Computed values

* Mg adatom on Pt(100): r²SCAN+rVV10 distance to the nearest Pt atom (at its lowest site) 2.61 Å, height above the clean surface's outermost atom (at its lowest site) 1.72 Å, Bader charge (at its lowest site) 1.52 e, magnitude of its Hirshfeld spin moment (at its lowest site) 0.00 μB